Computed values

According to GGA-PBEsol, the Cuᵢ (q = 0) defect in As1 Ga1 In1 N1 (P3m1) (32 atoms per supercell) has a max. displacement of host atoms of 0.454 Å.
According to HSE06@PBE, a (001)-oriented surface of Al1 Ga1 S3 (C2/m) (13.8 Å thick) has an electron affinity χ of 4.82 eV.
According to DFT-LDA, SrHfBi6 (P4/mmm) has a volume per atom of 28.9 Å^3/atom.
According to GGA-PBEsol, a (100)-oriented surface of Cu2 Sb2 Sr1 (P4/nmm) (4.5 Å thick) has a surface energy σ of 0.65 J m⁻².
At the GGA-PBEsol level, the C(N) defect in antiperovskite Mn₃AlN (12.5% C doping) shows an a of 3.727 Å, an average bond length at the dopant site (6 nearest neighbors) of 1.879 Å and a per-atom volume change ΔV/V0 of 0.306 %.
At the r²SCAN+D3(BJ) level, an isolated sheet of rhombohedral Sb₂Te₃ (R3̄m) (1L) shows a mean nearest-neighbor separation of 3.025 Å, a thickness between the outermost atoms of 7.376 Å and an a of 4.261 Å.
At the GGA-PBEsol level, P substituting for Se in a sheet of PtSSe (1 in 12) shows a theoretical largest gap near EF of 1.021 eV and a theoretical ε(lowest unoccupied) − ε(highest occupied) of 0.000 eV.
At the r²SCAN+D3(BJ) level, the Sb(Te) defect in Pt1 S1 Te1 (P3̄m1) (1/8 substitution) shows an a of 3.805 Å, a lattice constant c of 9.926 Å, an average bond length at the dopant site (3 nearest neighbors) of 2.661 Å and a per-atom volume change ΔV/V0 of -0.624 %.